- Mn$_7$CrO$_8$ (P4$_2$/mmc): r2SCAN+U magnetic moment 0.0 Bohr magnetons per atom
- Cu$_8$NiTa$_{10}$F$_{60}$ (I4/m): r2SCAN+U (remark: the magnetic order is undecided) magnetic moment 0.0 Bohr magnetons per atom
- Tl$_2$MoSe$_4$ (Pma2): r2SCAN meta-GGA magnetic moment 0.0 Bohr magnetons per atom
- chromium selenide bromide (CrSeBr) (F$\bar{4}$3m): r2SCAN+rVV10 magnetic moment 0.0 Bohr magnetons per atom
- MgIn$_2$Ga (P1): r2SCAN meta-GGA magnetic moment 0.0 Bohr magnetons per atom
- CoAgAs (I4/mmm): r2SCAN+rVV10 magnetic moment 0.0 Bohr magnetons per atom
- BaVO$_3$ (P6$_3$/mmc): r2SCAN meta-GGA magnetic moment 0.2 Bohr magnetons per atom
- Fe$_2$IrPd (R$\bar{3}$m): r2SCAN meta-GGA magnetic moment 0.0 Bohr magnetons per atom
- Ti$_3$N (Cmmm): r2SCAN meta-GGA magnetic moment 0.0 Bohr magnetons per atom
- Li4Ca2MgSi2N6 (C2/m): r2SCAN meta-GGA magnetic moment 0.0 Bohr magnetons per atom
- vanadium dioxide (VO$_2$) (Fd$\bar{3}$m): HSE06 hybrid DFT magnetic moment 0.3 Bohr magnetons per atom
- Re3HSe4 (P-1): r2SCAN+rVV10 magnetic moment 0.0 Bohr magnetons per atom
- Mg$_2$HfAs (Cmcm): r2SCAN+rVV10 magnetic moment 0.0 Bohr magnetons per atom
- Ba$_2$BeP$_2$ (Ibam): r2SCAN meta-GGA magnetic moment 0.0 Bohr magnetons per atom
- KAlBi (I4$_1$/amd): r2SCAN meta-GGA magnetic moment 0.0 Bohr magnetons per atom
- Th$_3$Mo$_2$N$_7$ (Pm): r2SCAN meta-GGA magnetic moment 0.0 Bohr magnetons per atom